Computed values

Formula, Symmetry, Functional, Effective hole mass mh* along the direction of smallest mass [m_0], Highest hole effective mass in any crystal direction [m_0], Splitting between the top two valence bands at the VBM [eV], Minimum CB to CB+1 separation ΔE_min around the CBM [eV], Minimum VB1–VB2 splitting over states near the VBM [eV]
HfSe2 (hafnium diselenide), No. 166, "a calculation of effective masses (r2SCAN on HSE06+D3's structure, without spin-orbit coupling)", 0.41, 0.51, 0.00, 2.92, 0.00